Computed values

## amorphous SiO2 with 4.1 OH per nm², MoO2Cl2 adsorbed on a full inhibitor layer of pinacolborane (bound by HBpin + H* → BC6H12O2* + H2; 2.8 per nm²), less one molecule per cell,, 1.45 nm² cell
transition-state theory on r2SCAN+rVV10 results
remark: not checked against measurements; one patch of a glass that a learned potential made; the slab has a lower form; with estimated vibrations
Arrhenius activation energy of molecular desorption at 400 °C: 0.49 eV
log10 of the pre-exponential factor for molecular desorption in s⁻¹ at 400 °C: 16.4
base-10 logarithm of the rate constant for desorption of the intact molecule in s⁻¹ at 250 °C: 11.7
base-10 logarithm of the rate constant for desorption of the intact molecule in s⁻¹ at 400 °C: 12.7